Crystal	Symmetry	System	Functional	Remark	Result
Al6P2As3Sb	Cm	-	GGA-PBE	doubtful	orientationally averaged effective hole mass (harmonic average) 0.285 m_e
W-Co-Cu compound WCo2Cu	P3m1, #156	-	EAM (force field)	-	lowest ω_opt(Γ) (< 0 if imaginary) 56.46 1/cm
Sc2AlN3 (scandium aluminum nitride)	P-3m1, #164	P-3m1 order with 33% unlike pairs	GGA-PBEsol	-	average volume per atom 10.2 Å³ per atom
Mg-Pt-Ag-Ga compound MgPtAgGa	F-43m, #216	-	r²SCAN	doubtful: it includes the strain energy of another functional's geometry	formation energy -0.35 eV atom⁻¹
CaCuGeSe3	P-6	-	GGA-PBE	-	calculated density 4.765 g/cc; mean NN distance 2.558 angstrom; a 6.664 angstrom; cell length c 3.743 angstrom; average Cu-site bond length (6 nearest neighbors) 2.692 angstrom
Nb2WMoSe8 (niobium tungsten molybdenum selenide)	Imm2, #44	-4.5% biaxial strain in the (010) plane	PBE+D3(BJ)	doubtful	electronic density of states near the Fermi level (within about 0.4 eV) 0.467 states/eV per atom
Sc2Cd3SnO8 (scandium cadmium tin oxide)	Cm, #8	+2% uniaxial strain along [001]	r²SCAN	-	average volume per atom 14.0 Å³ per atom
Al2TaNbO8 (aluminum tantalum niobium oxide)	Cm, #8	+2% uniaxial strain along [100]	GGA-PBEsol	-	a 16.29 angstrom; b lattice parameter 3.584 angstrom; cell length c 4.920 angstrom; calculated density 5.268 g/cc; mean NN distance 1.845 angstrom; distance from oxygen to the closest atom in its first coordination shell 1.777 angstrom